Calculated properties

Crystal, Space group, Method, Result
Mn₄Fe₂Ga₃, P-3m1, "PBEsol+DMFT at 600 K with a fixed double counting, paramagnetic", paramagnet's gap by DMFT 0.0 eV; largest instantaneous local moment along one axis by DMFT 3.28 μB; paramagnet's largest lasting local moment along one axis by DMFT 3.00 μB
Ti₃ZnN, Cmcm, "PBEsol+DMFT at 600 K with a fixed double counting, paramagnetic", "paramagnet's gap by DMFT 0.0 eV; mass enhancement by DMFT 1.18; electronic heat capacity coefficient γ by DMFT, per formula unit 11.1 mJ/(mol K²); instantaneous local moment by DMFT 1.616 μB; lasting local moment by DMFT 0.15 μB"